Calculated properties

At the HSE06 level, an interstitial manganese atom (Mnᵢ) in ordered Hf₀.₅Zr₀.₅O₂ (space group Cmmm) (remark: a lower state may be missing; a charge may not be stable; a further charge may be stable; this method missed its lab check) shows a lowest stable charge of -3 e.